Relaxed structures from a DFT study of one O atom on free-standing graphene with a trivacancy

They can include metastable forms, forms that only their symmetry keeps from distorting, and reference structures, such as a clean host or a free molecule. Many lattices were held, and may come from another functional. Learned potentials proposed many of the starting structures, and made any amorphous part.

A sheet (69 C and 1 O atoms), relaxed in r2SCAN+rVV10:
70
Lattice="14.7365 0 0 -7.3683 12.7622 0 0 0 14" pbc="T T F"
C 2.514 0.146 0.017
C 7.384 0.143 0.017
C 9.841 0.119 0.017
C 4.938 0.157 0.016
C 12.368 1.375 0.017
C 2.492 1.546 0.018
C 9.857 1.528 0.016
C 0.049 1.641 0.019
C 4.943 1.572 0.017
C 7.395 1.565 0.016
C -1.193 2.205 0.018
C 11.118 2.168 0.016
C 1.261 2.266 0.019
C 3.715 2.271 0.018
C 6.172 2.285 0.016
C 8.626 2.265 0.016
C -1.218 3.649 0.018
C 11.086 3.628 0.017
C 1.252 3.692 0.019
C 3.709 3.698 0.019
C 6.166 3.705 0.017
C 8.617 3.687 0.016
C -2.445 4.367 0.018
C 0.007 4.371 0.019
C 2.477 4.406 0.019
C 4.933 4.417 0.018
C 7.39 4.417 0.016
C 9.852 4.378 0.016
C -2.461 5.797 0.018
C -0.004 5.797 0.019
C 2.467 5.822 0.019
C 4.929 5.845 0.018
C 7.375 5.85 0.016
C 9.824 5.822 0.016
C -3.689 6.526 0.017
C -1.234 6.507 0.019
C 1.221 6.509 0.019
C 3.694 6.543 0.019
C 6.153 6.574 0.017
C 8.589 6.571 0.016
C -1.242 7.93 0.019
C 1.211 7.926 0.02
C -3.704 7.956 0.017
C 3.682 7.964 0.019
C 6.14 8.016 0.017
C 8.56 8.023 0.016
C -2.47 8.649 0.018
C -0.017 8.638 0.019
C 2.434 8.634 0.019
C -4.934 8.691 0.016
C 4.905 8.7 0.018
C 7.331 8.796 0.016
C 2.415 10.046 0.019
C -4.935 10.115 0.016
C -2.468 10.071 0.017
C -0.02 10.062 0.018
C 4.878 10.129 0.018
C 7.285 10.307 0.015
C 3.612 10.743 0.018
C -3.68 10.787 0.016
C -1.236 10.779 0.018
C 1.199 10.768 0.019
C -6.139 10.867 0.015
C 5.969 11.024 0.016
C 3.689 12.144 0.017
O -6.055 12.241 0.016
C -3.653 12.204 0.016
C -1.213 12.198 0.017
C 1.233 12.183 0.017
C 4.994 12.665 0.016

A sheet (69 C and 1 O atoms, net moment 2 μB), relaxed in r2SCAN+rVV10:
70
Lattice="14.7365 0 0 -7.3683 12.7622 0 0 0 14" pbc="T T F"
C 4.907 0.111 6.385
C 7.367 0.12 6.368
C 9.827 0.11 6.386
C 4.901 1.522 6.385
C 7.367 1.544 6.37
C 9.833 1.522 6.387
C 3.643 2.169 6.424
C 11.091 2.168 6.426
C 6.134 2.253 6.377
C 8.6 2.253 6.378
C 3.671 3.621 6.431
C 11.063 3.621 6.432
C 6.14 3.68 6.391
C 8.594 3.68 6.392
C 4.907 4.377 6.41
C 7.367 4.408 6.394
C 9.827 4.377 6.411
C -2.47 5.78 6.436
C 2.467 5.78 6.436
C 4.926 5.824 6.413
C 9.808 5.824 6.414
C 7.367 5.85 6.406
C -3.697 6.52 6.419
C -1.232 6.472 6.444
C 1.229 6.472 6.444
C 3.694 6.52 6.419
C 6.153 6.583 6.411
C 8.58 6.583 6.411
C -3.702 7.95 6.411
C -1.229 7.893 6.416
C 1.226 7.893 6.416
C 3.698 7.95 6.411
C 6.168 8.054 6.416
C 8.565 8.054 6.416
C -2.452 8.613 6.403
C -0.002 8.606 6.406
C 2.449 8.613 6.403
C -4.927 8.711 6.411
C 4.924 8.711 6.411
C 7.367 8.87 6.42
C -2.436 10.03 6.388
C -0.002 10.032 6.386
C 2.432 10.03 6.388
C -4.911 10.142 6.411
C 4.907 10.142 6.411
C 7.366 10.484 6.435
C -3.632 10.738 6.393
C -1.216 10.748 6.38
C 1.213 10.747 6.38
C 3.629 10.737 6.394
C -5.99 11.081 6.433
C 5.986 11.082 6.433
C -3.687 12.144 6.399
C 3.684 12.143 6.401
C -1.228 12.167 6.373
C 1.225 12.167 6.374
C 2.385 1.384 6.502
C 12.349 1.383 6.503
C -1.241 3.617 6.532
C 1.239 3.617 6.531
C -2.463 4.349 6.454
C -0.002 4.332 6.537
C 2.46 4.35 6.452
C -0.001 5.748 6.475
C -4.989 12.66 6.451
C 4.987 12.658 6.452
C -1.241 2.201 6.637
C 1.238 2.201 6.636
C -0.001 1.538 7
O -0.001 0.474 7.632

A sheet (69 C and 1 O atoms, net moment 2 μB), relaxed in r2SCAN+rVV10:
70
Lattice="14.7365 0 0 -7.3683 12.7622 0 0 0 14" pbc="T T F"
C 2.508 0.138 0.001
C 7.379 0.135 0.002
C 9.836 0.11 0.002
C 4.933 0.15 0.001
C 12.364 1.365 0.003
C 2.487 1.54 0.001
C 9.852 1.52 0.002
C 0.044 1.634 0.004
C 4.938 1.565 0.001
C 7.389 1.558 0.002
C -1.198 2.196 0.003
C 11.114 2.159 0.002
C 1.256 2.259 0.002
C 3.71 2.264 0.001
C 6.166 2.278 0.001
C 8.621 2.257 0.002
C -1.224 3.64 0.002
C 11.081 3.619 0.003
C 1.246 3.685 0.001
C 3.704 3.691 0.001
C 6.161 3.699 0.002
C 8.612 3.68 0.002
C -2.45 4.359 0.003
C 0.001 4.363 0.002
C 2.472 4.399 0.001
C 4.928 4.41 0.001
C 7.385 4.41 0.002
C 9.847 4.371 0.003
C -2.467 5.789 0.002
C -0.01 5.789 0.002
C 2.461 5.815 0.001
C 4.923 5.839 0.001
C 7.369 5.843 0.002
C 9.818 5.815 0.003
C -3.695 6.519 0.002
C -1.24 6.499 0.002
C 1.215 6.502 0.001
C 3.688 6.536 0.001
C 6.147 6.568 0.002
C 8.583 6.565 0.002
C -3.709 7.949 0.002
C -1.249 7.922 0.002
C 1.204 7.918 0.001
C 3.676 7.957 0.001
C 6.134 8.01 0.002
C 8.554 8.017 0.002
C -2.476 8.641 0.002
C -0.024 8.63 0.002
C 2.427 8.627 0.001
C -4.939 8.684 0.002
C 4.899 8.695 0.002
C 7.324 8.791 0.002
C 2.408 10.038 0.001
C -4.941 10.108 0.002
C -2.474 10.063 0.002
C -0.027 10.054 0.002
C 4.871 10.122 0.002
C 7.277 10.304 0.002
C 3.606 10.735 0.002
C -3.686 10.78 0.002
C -1.242 10.772 0.001
C 1.193 10.76 0.001
C -6.146 10.862 0.001
C 5.959 11.024 0.002
C 3.684 12.135 0.002
O -6.06 12.235 0.001
C -3.658 12.197 0.001
C -1.218 12.191 0.002
C 1.227 12.175 0.002
C 4.992 12.652 0.002
